Ca2RuNbO6 in C2/m
functional: MACE-MPA-0 (machine-learned potential)
enthalpy of formation: -2.51 eV/atom